| Crystal | Space group | Case | Theory | Remark | Result |
|---|---|---|---|---|---|
| Y3ZrAs4 | Cmmm | Sb substituting for As (next to 4 Y and 2 Zr), 1 in 16 | DFT-HSE06 | - | density of states within about 0.4 eV of the Fermi level 0.215 states/eV per atom |
| Ir2MnTa | P4/mmm, #123 | Pt incorporated on the Ir sublattice (PtIr), 1 in every 16 substituted | DFT-r2SCAN | - | density of states within about 0.4 eV of the Fermi level 0.563 states/eV per atom; spin polarisation near the Fermi level -25.78 %; net spin moment of the cell 28.88 μB; largest spin moment on one atom 3.705 μB |
| Y2Cr2C3 | C2/m | - | r2SCAN+rVV10 | - | density of states within about 0.4 eV of the Fermi level 0.574 states/eV per atom |
| MoW3Ta3 | R3m, #160 | - | TM | - | density of states within about 0.4 eV of the Fermi level 0.616 states/eV per atom |
| Sc8P3Te3S | R-3m | neutral P interstitial, 30-atom cell | DFT-HSE06 | - | density of states within about 0.4 eV of the Fermi level 0.363 states/eV per atom |
| Ga2Ba5Sb | Fmmm, #69 | neutral Ga vacancy defect (VGa) (site 2 of 2), calculated in a cell of 32 atoms | DFT-PBEsol | - | density of states within about 0.4 eV of the Fermi level 0.943 states/eV per atom |
| PtHfSe2Te2 | P-3m1, #164 | I incorporated on the Te sublattice (ITe), 1 in every 8 substituted | vdW-DF-cx | - | density of states within about 0.4 eV of the Fermi level 0.306 states/eV per atom |
| YAsO | Cm, #8 | - | rev-vdW-DF2 | - | density of states within about 0.4 eV of the Fermi level 0.150 states/eV per atom |
| La5SiTe4 | I4/m, #87 | Ba incorporated on the La sublattice (BaLa) (next to 2 Si and 4 Te), 1 in every 20 substituted | r2SCAN+SOC | - | density of states within about 0.4 eV of the Fermi level 0.525 states/eV per atom |
| Rh6SrGeAs3 | P-6m2, #187 | Sb incorporated on the As sublattice (SbAs), 1 in every 9 substituted | v2-sregTM | - | density of states within about 0.4 eV of the Fermi level 0.470 states/eV per atom |
| Ce4B3C5 | Pmm2, #25 | - | MS-B86bl | - | density of states within about 0.4 eV of the Fermi level 0.726 states/eV per atom |
| PtNi2Cu3Al6 | P4mm | Pd substituting for Ni (site 1 of 2), 1 in 8 | DFT-HSE06 | - | density of states within about 0.4 eV of the Fermi level 0.192 states/eV per atom |
| HfMnIr2 | Pmmm | neutral Hf-on-Ir antisite (site 2 of 2), 32-atom cell | DFT-PBEsol | - | density of states within about 0.4 eV of the Fermi level 0.642 states/eV per atom; net spin moment of the cell 0.000 μB; largest spin moment on one atom 3.165 μB |
| YScInAl | P4mm | Hg substituting for In, 1 in 8 | DFT-PBEsol | - | density of states within about 0.4 eV of the Fermi level 0.610 states/eV per atom |
| GaRuU | P31m, #157 | neutral Ga vacancy defect (VGa), calculated in a cell of 27 atoms | DFT-r2SCAN | - | density of states within about 0.4 eV of the Fermi level 1.120 states/eV per atom; spin polarisation near the Fermi level 38.73 %; largest spin moment on one atom 2.043 μB |
| AlGa6La | P4/mmm, #123 | Hg incorporated on the Ga sublattice (HgGa) (next to 2 Al and 3 Ga), 1 in every 24 substituted | WC | - | density of states within about 0.4 eV of the Fermi level 0.353 states/eV per atom |
| Co3Pd2 | P63/mmc | In substituting for Pd, 25% In | PBEsol+SOC | - | density of states within about 0.4 eV of the Fermi level 1.090 states/eV per atom; net spin moment of the cell 11.28 μB; largest spin moment on one atom 1.930 μB; largest orbital moment on one atom, in size 0.103 μB |
| MgPt6Bi | P4/mmm | Ag substituting for Pt (next to 4 Mg and 8 Pt), 1 in 24 | DFT-r2SCAN | - | density of states within about 0.4 eV of the Fermi level 0.450 states/eV per atom |
| Pt5MgP | P4/mmm, #123 | Se incorporated on the P sublattice (SeP), 1 in every 4 substituted | DFT-r2SCAN | - | density of states within about 0.4 eV of the Fermi level 0.353 states/eV per atom |
| SnSi6C | P3m1, #156 | neutral Si vacancy defect (VSi) (site 2 of 6), calculated in a cell of 32 atoms | GFN1-xTB (tight binding) | - | density of states within about 0.4 eV of the Fermi level 0.412 states/eV per atom |
| L12 TaCo3 | Pm-3m | - | vdW-DF-cx | - | density of states within about 0.4 eV of the Fermi level 1.080 states/eV per atom |
| Cr2La2CSi2 | I4/mmm, #139 | - | vdW-DF-cx | - | density of states within about 0.4 eV of the Fermi level 0.852 states/eV per atom |
| Al8ZnNi6 | R-3, #148 | - | SOGGA | doubtful | density of states within about 0.4 eV of the Fermi level 0.344 states/eV per atom |
| AlFe2W | P4/mmm, #123 | - | rVV10 | - | density of states within about 0.4 eV of the Fermi level 0.879 states/eV per atom |
| AlMgB4 | P6/mmm, #191 | Tl incorporated on the Al sublattice (TlAl), 1 in every 4 substituted | OFR2 | - | density of states within about 0.4 eV of the Fermi level 0.141 states/eV per atom |
| NbRb2Cl6 | Fm-3m, #225 | neutral Nb vacancy defect (VNb), calculated in a cell of 36 atoms | r2SCAN+SOC | - | density of states within about 0.4 eV of the Fermi level 0.530 states/eV per atom |
| Zn2Pd9Hf | P4/mmm, #123 | In incorporated on the Zn sublattice (InZn), 1 in every 4 substituted | r2SCAN+rVV10 | - | density of states within about 0.4 eV of the Fermi level 0.702 states/eV per atom |
| HfCu4Zn | F-43m | Zr substituting for Hf, 1 in 4 | vdW-DF3-opt2 | - | density of states within about 0.4 eV of the Fermi level 0.315 states/eV per atom |
| SnNbK2O6 | Fm-3m, #225 | Pb incorporated on the Sn sublattice (PbSn), 1 in every 4 substituted | DFT (LDA) | - | density of states within about 0.4 eV of the Fermi level 0.511 states/eV per atom |
| Cu4In | C2/c | - | DFT-PBEsol | - | density of states within about 0.4 eV of the Fermi level 0.296 states/eV per atom |
| ZnY8As3Te4 | R-3m, #166 | Al incorporated on the As sublattice (AlAs), 1 in every 6 substituted | DFT (LDA) | - | density of states within about 0.4 eV of the Fermi level 0.477 states/eV per atom |
| Zr12HfMg3 | P4/mmm, #123 | Ca incorporated on the Mg sublattice (CaMg) (site 1 of 2), 1 in every 6 substituted | DFT-HSE06 | - | density of states within about 0.4 eV of the Fermi level 0.912 states/eV per atom |